According to optB88-vdW//rev-vdW-DF2, the dissociation of adsorbed Si3H8 into adsorbed SiH3SiHSiH3 and H on O-covered, Si-terminated tetragonal MoSi2(112) (12.1 O nm⁻²) (supercell area of 1.24 nm²) (remark: not checked against measurements; the surface itself rearranges; the layer has a lower arrangement that the search missed; may include a further rebuilding of the surface) has a reaction energy (each species adsorbed separately) of -0.24 eV.

At the r2SCAN+rVV10//rev-vdW-DF2 level, the reaction HCOOH* → HCO* + OH* on Rh(111) precovered with 9.9 CO per nm² (1.01 nm² cell) (remark: not checked against measurements; the slab's lower magnetic state isn't used) shows a reaction energy (each species adsorbed separately) of 0.59 eV.

According to rev-vdW-DF2//r2SCAN+rVV10, the reaction O-H* + ZrCp(NMe2)3 → O-Zr(C5H5)(NMe2)2* + HNMe2 (first ligand exchange) on OH-covered a-HfO2 with 6.7 OH nm⁻² (1.19 nm² supercell) (remark: not checked against measurements; one patch of a glass that a learned potential made; other bonds change too) has a reaction energy (from the separated reactants to the separated products) of -1.32 eV, a reaction energy (from the separated reactants to the adsorbed products, before desorption) of -1.79 eV and a desorption energy of the gaseous product of 0.48 eV.

At the r2SCAN+rVV10 level, the reaction Br* + H* → HBr(g) (recombinative desorption) at the two atoms of one dimer (Si-Br and Ge-H) on 2×1-reconstructed Si(001), otherwise H-terminated (2.36 nm² supercell) (remark: not checked against measurements) shows a reaction energy (to the separated products) of 2.77 eV.

According to HSE06-D3(BJ)//r2SCAN+rVV10, the reaction Cl* + aniline → NHPh* + HCl on Cl/NH-terminated β-Si3N4(0001) (6.0 Cl nm⁻², 6.0 NH nm⁻²) (surface cell area 1.50 nm²) (remark: not checked against measurements) has a reaction energy (from the separated reactants to the adsorbed products) of -0.02 eV, a reaction energy (from the separated reactants to the separated products) of 0.30 eV, a reaction energy (from the separated reactants to the separated products, with the surface annealed) of 0.21 eV and a desorption energy of the gaseous product of 0.32 eV.

At the r2SCAN+rVV10//rev-vdW-DF2 level, the reaction AlH(Me-amd)* → Al(Me-amd)* + H* on Al/Ni-terminated NiAl(110) (Me-amd: N,N'-dimethylacetamidinate) (remark: this method puts whole depositions too far uphill) shows a reaction energy (each species adsorbed separately) of -0.13 eV.

According to r2SCAN+rVV10//rev-vdW-DF2, the surface step Ru(C2H5)F4* + H* → RuF4* + C2H6* on the (0001) face of ruthenium (remark: this method puts whole depositions too far uphill) has a reaction energy (each species adsorbed separately) of 0.28 eV.

At the r2SCAN+rVV10 level, the reaction [C2H5S]* + Hf(NMe2)4 → NMe2* + [C2H5S]Hf(NMe2)3 (Hf(NMe2)4 = tetrakis(dimethylamido)hafnium) at a full inhibitor layer of diethyl sulfide (bound by Et2S → C2H5S* + C2H5*; 2.7 per nm²), less one molecule per cell, on W(110) (clean surface) (surface cell area 1.48 nm²) (remark: not checked against measurements) shows a reaction energy (from the separated reactants to the adsorbed products) of 0.01 eV and a reaction energy (from the separated reactants to the separated products) of 0.94 eV.